1. tetragonal tantalum digermanide (TaGe₂) (space group P4/nmm): r2SCAN density of states within about 0.2 eV of the Fermi energy 0.345 states/eV per atom, Drude plasma energy ħω_p averaged over directions 4.321 eV, in-plane Drude plasma frequency 4.971 eV, ω_p ∥ c 2.564 eV, mean ρ_0 × λ over crystal directions 16.17 10⁻¹⁶ Ω m², ρλ figure of merit for basal-plane transport 12.14 10⁻¹⁶ Ω m²
2. tetragonal PdTa (space group P4/mmm): r²SCAN+rVV10 density of states within about 0.2 eV of the Fermi energy 0.713 states/eV per atom, average Fermi velocity 5.396 10⁵ m/s
3. monoclinic Ge₂Si₂TaTi (space group C2), with the lattice vectors of ZrTiGe₂Si₂: r2SCAN density of states within about 0.2 eV of the Fermi energy 0.327 states/eV per atom, Drude plasma energy ħω_p averaged over directions 4.395 eV, mean ρ_0 × λ over crystal directions 17.38 10⁻¹⁶ Ω m²
4. tetragonal Al₄CuMo (space group I4/mmm), with the lattice vectors of TiCuAl₄: HSE06 density of states within about 0.2 eV of the Fermi energy 0.131 states/eV per atom
5. tetragonal Cu₂Ge₂Nd (space group I4/mmm): PBEsol+SOC density of states within about 0.2 eV of the Fermi energy 1.171 states/eV per atom, maximum site-projected spin moment 2.977 μ_B, largest orbital moment magnitude on any atom 2.191 μ_B
6. Ti3Ru2Ir (space group P4/mmm): HSE06 density of states within about 0.2 eV of the Fermi energy 0.411 states/eV per atom
7. Ni4Zn3Al (space group I4/mmm): PBEsol density of states within about 0.2 eV of the Fermi energy 0.357 states/eV per atom
8. cubic Al₂RhRu (space group Fm3̄m): BEEF-vdW density of states within about 0.2 eV of the Fermi energy 0.287 states/eV per atom, average Fermi velocity 8.032 10⁵ m/s
9. tetragonal AuGeIn₂Sr (space group I4mm): HSE03 density of states within about 0.2 eV of the Fermi energy 0.230 states/eV per atom
10. rhombohedral Au₂SbSn (space group R3̄m), (112̄0) in-plane biaxial strain of -1.5%: rMS-RPBEl density of states within about 0.2 eV of the Fermi energy 0.448 states/eV per atom, average Fermi velocity 10.39 10⁵ m/s
11. AuGa (space group P-6m2): LAK density of states within about 0.2 eV of the Fermi energy 0.289 states/eV per atom, average Fermi velocity 11.22 10⁵ m/s
12. ZrTiNi2Ge4 (space group P4mm), at 15 GPa: PBEsol density of states within about 0.2 eV of the Fermi energy 0.640 states/eV per atom
13. tetragonal Cu₂LaZn₂ (space group I4/mmm), (110) in-plane biaxial strain of +2%: BEEF-vdW density of states within about 0.2 eV of the Fermi energy 0.664 states/eV per atom, E_strained − E_unstrained 2.545 meV atom⁻¹, average in-plane stress (tensile positive) 1.067 GPa
14. orthorhombic Cu₂Ni (space group Cmcm): AM05 density of states within about 0.2 eV of the Fermi energy 0.467 states/eV per atom
15. hexagonal Cu₂TeY₂ (space group P6̄m2): r²SCAN+SOC density of states within about 0.2 eV of the Fermi energy 0.603 states/eV per atom
16. orthorhombic IST (In₃SbTe₂) (space group Immm), under an applied pressure of 1 GPa: r2SCAN density of states within about 0.2 eV of the Fermi energy 0.271 states/eV per atom